We ran r²SCAN with half a core hole on an O atom (neighbours Zn at 1.98 Å (which has 4 O), In at 2.15 Å (5 O), In at 2.20 Å (5 O), In at 2.27 Å (6 O)) in amorphous In-Ga-Zn oxide (In:Ga:Zn = 2:1:3) (defect-free, quenched sample 5, 1 eV broadening, energy scale calibrated to ZnO's measured peak) (remark: not checked against measurements; a learned potential made the glass) and found that its peak cross-section of the O K-edge absorption (1st of 5 peaks) is 1.25 Mb, its peak cross-section of the O K-edge absorption (2nd of 5 peaks) is 0.86 Mb, its peak cross-section of the O K-edge absorption (3rd of 5 peaks) is 0.79 Mb, its peak cross-section of the O K-edge absorption (4th of 5 peaks) is 0.51 Mb and its peak cross-section of the O K-edge absorption (5th of 5 peaks) is 0.42 Mb. We ran rev-vdW-DF2 on stannic sulfide (P$\bar{3}$m1, no. 164) (1T polytype, in shear on (0001) along [2-1-10], other stresses relaxed) (remark: the indices depend on the axes' setting, which may be turned 180° about c from the usual one) and found that its true shear stress (at 1.4% shear strain) is 0.14 GPa, its true shear stress (at 3.5% shear strain) is 0.32 GPa, its true shear stress (at 5.2% shear strain) is 0.43 GPa, its true shear stress (at 6.1% shear strain) is 0.47 GPa, its true shear stress (at 7% shear strain) is 0.49 GPa and its true shear stress (at 8.2% shear strain) is 0.50 GPa. When Si$_\text{Ga}$-N$_\text{i}$ in wurtzite gallium mononitride (P6$_{3}$mc, no. 186) (in its lowest form at each charge) is calculated with DD-r²SCAN (remark: not checked against measurements), the relaxation volume (charge 0) is 6.6 Å³, the slope of the formation energy with tensile biaxial strain in the (001) plane (charge 0) is -108 meV/%, the slope of the formation energy with tensile strain under uniaxial stress along [100] (charge 0, minimum over orientations) is -69 meV/% and the slope of the formation energy with tensile strain under uniaxial stress along [100] (charge 0, maximum over orientations) is 28 meV/%. When N on O's site next to interstitial H in cubic Y2O3 (Ia-3) (charge +1, spin 1/2, about C1 symmetry, nucleus: O with 4 Y at 2.17 to 2.35 Å, 4.6 Å from the atom with the most spin) is calculated with r²SCAN on HSE06 geometries (remark: this charge is never the stable one; in a test radical the isotropic part was over 25% off the all-electron value), the isotropic ¹⁷O hyperfine coupling a is -2.95 MHz and the axial ¹⁷O hyperfine coupling b (A∥ = a + 2b) is -2.79 MHz. We ran LDA on perovskite BaTiO3 with 2 K for Ba and 2 Nb for Ti in 8 formula units (one quasi-random cell, stress-free, space group Cm, pseudocubic axes a ≤ b ≤ c, single domain at 0 K and fixed strain) (remark: the same calculation in r2SCAN+rVV10 missed its lab check; the cell is polar, so this may be a frozen ferroelectric's response) and found that its lowest principal static permittivity is 47.0, its middle principal static permittivity is 87.5 and its highest principal static permittivity is 123. We ran r2SCAN on Gd$_\text{Al}$ in ordered Ga$_{0.25}$Al$_{0.75}$P (P$\bar{4}$3m, no. 215) (an ordered alloy) and found that its Bader charge of the Gd atom (defect charge 0) is 1.71 e. When monolayer AlGaS$_{2}$Se in the α-In$_{2}$Se$_{3}$ structure (bottom to top: S-Al-Se-Ga-S) (the polar form is the one with its fourfold metal below, in a form with sixfold metals and the middle anion off-centre, on its own relaxed lattice) is calculated with PBEsol (remark: not checked against measurements), the energy relative to the polar form is -223.60 meV per 5-atom cell. We ran r²SCAN+rVV10 on rescaled r²SCAN geometries on P$_\text{i}$ in Ni$_{2}$Al$_{3}$ (P$\bar{3}$m1, no. 164) (P takes a site of Al and pushes that atom out, under 1 bar each of PH3 and H2, if no compound forms) (remark: not checked against measurements) and found that its log10 of the solubility in P atoms per host atom (100 °C) is -7.0 and its log10 of the solubility in P atoms per host atom (400 °C) is -3.5. When a Si dangling bond (backed by three O) with added O near the interface of SiO2 on Si(110) (4.3 Å into the amorphous SiO2 from interface 2) is calculated with HSE06 (remark: one site in one model; the site was built around H, so may be tight; a lower structure may be missing; not checked against measurements), the binding energy (positive if bound) relative to a free O atom (charge 0 before and after) is 4.97 eV, the binding energy (positive if bound) relative to a free O atom (charge -1 before and after) is 6.97 eV, the binding energy (positive if bound) relative to a free O atom (Fermi level at the VBM of Si) is 4.12 eV, the binding energy (positive if bound) relative to a free O atom (Fermi level at mid-gap of Si) is 5.24 eV and the binding energy (positive if bound) relative to a free O atom (Fermi level at the CBM of Si) is 6.08 eV. When an interstitial H atom near the interface of a HfSiO$_{4}$ layer on Si(001) (0.6 Å into the Si from interface 1, the upper (001) face of Si against HfSiO4, bonded to 1 O at charge +1, bonded to 2 Hf at charge -1, Fermi level at the VBM of Si, against H2 molecules) is calculated with HISS (remark: one site in one model; its depth differs with its charge; not checked against measurements), the formation energy (charge +1) is -0.61 eV and the formation energy (charge -1) is 2.10 eV. We ran PBEsol + non-self-consistent spin-orbit coupling on rescaled r²SCAN geometries on a free-standing [110] nanowire (d = 0.55 nm) of ditungsten nitride (I4$_{1}$/amd, no. 141) (12 atoms per repeat, as W8N4, 300 K, current along the wire) (remark: not checked against measurements; partly reconstructed from the ideal cut; functionals differ widely on its moments; its moments gain little, and may vanish with more k-points; run without spin, though it may be magnetic) and found that its ballistic conductance is 0.916 G₀, its ballistic conductance per cross-sectional area is 0.300 ×10¹⁵ S/m², its ratio to the bulk's ballistic conductance per area is 0.340 and its ratio to the bulk's conductivity (at the same constant relaxation time) is 0.0849. We ran r²SCAN-D4//ωB97X-D3(BJ) on the gas-phase dissociative electron attachment e⁻ + LaCl3(NMe3) → LaCl2(NMe3)⁻ + Cl (remark: not checked against measurements; a ground state's spin is unsure) and found that its thermochemical threshold energy at 0 K is 4.98 eV. When the gas-phase dissociative ionization e⁻ + Te(NH2)(NHtBu) → Te(NH2)⁺ + NHtBu + 2 e⁻ is calculated with CCSD(T)//ωB97X-D3(BJ) (remark: not checked against measurements; a ground state's spin is unsure), the thermochemical threshold energy at 0 K is 10.34 eV. When a Si vacancy with added 4 H near the interface of amorphous SiO$_{2}$ on amorphous InGaZnO$_{4}$ (1.8 Å into the amorphous SiO2 from interface 1) is calculated with HISS (remark: one site in one model; includes a wider rearrangement of the stack; not checked against measurements), the passivation reaction energy (negative if exothermic) exchanging atoms with H2 molecules (Fermi level at mid-gap of amorphous InGaZnO4) is -8.94 eV. We ran HISS on substitutional Cl at the O site in a-InGaZnO with In:Ga:Zn = 1:4:1 (mean over sites) (remark: a learned potential made the glass; not checked against measurements; a lower hop is often missed; one hop doesn't show how mobile it is) and found that its lowest single-hop barrier (charge +1, Cl moves to another place) is 1.91 eV. We ran optB86b-vdW on r²SCAN geometries on vacancy-assisted Au migration in zirconium(IV) carbide (Fm$\bar{3}$m, no. 225) (on C's site, paired with a vacancy of C) (remark: not checked against measurements; activation energies built on it missed their lab check) and found that its migration barrier (in all three dimensions) is 3.49 eV and its top of the highest hop in which the guest moves (above the lowest guest-vacancy pair) is 2.35 eV.